Computed values

Formula  Symmetry  Case  Theory  Remark  Result
Nb₄N₃  I4/mmm  Ni diffusing by the vacancy mechanism, replacing niobium, with a niobium-site vacancy as its partner  RPBE on r2SCAN geometries  not checked against measurements; a lower path may be missing; activation energies built on it missed their lab check  in-plane migration barrier, (001) plane 3.28 eV; Em (3D), upper bound 3.28 eV; E_saddle,max (solute hops) − E_min (solute–vacancy pair) 0.68 eV
Ta₂AlC  P6₃/mmc  Sbᵢ diffusion  r²SCAN  not checked against measurements  in-plane migration barrier, (001) plane 1.17 eV; Em (3D), upper bound 8.71 eV; transition-state solution energy of Sb, highest saddle, vs. elemental bulk Sb 4.53 eV
bixbyite scandium oxide  -  diffusion of the Hf_Sc-V_Sc complex, path: the lowest for long-range travel, charge -2  r²SCAN  not checked against measurements  diffusion energy barrier 3.18 eV; migration volume ΔVm = ∂Em/∂P -3.3 Å^3; minimum ∂Em/∂ε_biax over orientations, (001) plane, tensile strain positive -114 meV/%; strain derivative of the migration barrier for biaxial strain in the (001) plane (tensile positive), maximum over orientations 167 meV/%; (∂Em/∂ε)_min over orientations, uniaxial stress along [110], tension positive -95 meV/%; (∂Em/∂ε)_max over orientations, uniaxial stress along [110], tension positive 133 meV/%
Au  Fm-3m  Ti migration by the vacancy mechanism, on Au's site, paired with a vacancy of Au  PBEsol on r2SCAN geometries  not checked against measurements; sensitive to the numerical settings; a moment differs between the k-meshes  migration barrier in all three dimensions 1.28 eV